DFT results

optB88-vdW//rev-vdW-DF2 run on CHCHCHC on the (111) surface of iridium (remark: the same calculation in rev-vdW-DF2 missed its lab check) finished: formation energy relative to CH4(g) and H2(g) = 3.73 eV
harmonic transition-state theory on rev-vdW-DF2 run on the reaction CH2CCHCCH2* → CH2CCHCCH* + H* on Al-terminated RuAl(100) (remark: this method missed its lab check on barriers) finished: log10 k_fwd (s⁻¹) at 200 °C = 3.6, log10 k_fwd (s⁻¹) at 300 °C = 5.1, log10 k_fwd (s⁻¹) at 400 °C = 6.1, base-10 logarithm of the per-site reverse rate constant in s⁻¹ at 300 °C and unit coverages = 6.5
transition-state theory on optB88-vdW//r²SCAN+rVV10 run on clean W(110) surface, reaction [C5H7O2]* + WCl5 → Cl* + [C5H7O2]WCl4* at a full inhibitor layer of acetylacetone (enol) (bound by Hacac → C5H7O2* + ½ H2; 2.7 per nm²), lateral cell area 1.48 nm², under 10 Pa of gas (remark: not checked against measurements; from a constrained structure, not a true saddle; the top may be a constrained point on the way into the layer; with estimated vibrations) finished: log10 of the backward rate constant (s⁻¹) at 400 °C = 6.6
DFT-r2SCAN run on low-density amorphous InGaZnO4 (5.24 g/cm³), 8 O atoms (those within 4 Å of the defect) at an O vacancy (charge +2; the missing O was bonded to 2 Ga and 1 Zn; nearest metals Zn at 2.8 Å, Ga at 3.0 Å, Ga at 3.1 Å, Ga at 3.1 Å and Zn at 3.1 Å) (remark: not checked against measurements; a learned potential made the glass; includes a lasting rearrangement of the glass; without the cell's charged background, about 0.2 eV higher per unit of positive charge) finished: mean initial-state O 1s core-level shift (CLS) in binding energy vs. the same atoms without the defect = 0.09 eV
harmonic transition-state theory on optB88-vdW//rev-vdW-DF2 run on fragmentation of adsorbed SiI3N(CH3)2 into N(CH3)2 and SiI3 adspecies on Si-terminated t-WSi2(112) (remark: the same calculation in rev-vdW-DF2 missed its lab check on barriers; only an estimate, as no saddle converged; further bonds break past the saddle) finished: log10 k_fwd (s⁻¹) at 200 °C = 9.6, log10 k_fwd (s⁻¹) at 300 °C = 10.1, log10 k_fwd (s⁻¹) at 400 °C = 10.4, base-10 logarithm of the per-site reverse rate constant in s⁻¹ at 300 °C and unit coverages = -2.3, reactive sticking coefficient at 300 °C (log10) = 0.0
PBE0-D3(BJ)//ωB97X-D3(BJ) run on gas-phase dissociative electron attachment e⁻ + SnMe3(CH2Ph) → SnMe3 + CH2Ph⁻ (remark: not checked against measurements) finished: thermochemical threshold E_th(0 K) = 1.61 eV
optB88-vdW on rev-vdW-DF2 geometries run on bare Cu(111) surface, ordered monolayer of the phosphonic acid C18H39O3P (R-PO(OH)2 → RPO3H* + ½ H2, R = octadecyl), 5.21 molecules/nm², 2 per cell (remark: not checked against measurements) finished: reaction energy per molecule relative to the uncoated surface and gas-phase molecules (negative = favorable) = -3.54 eV
rev-vdW-DF2//PBE0-D3(BJ) run on gas-phase reaction CH3NH2 → CH2NH2 + H (remark: not checked against measurements) finished: reaction enthalpy Δ_rH at T = 298 K = 377.3 kJ mol⁻¹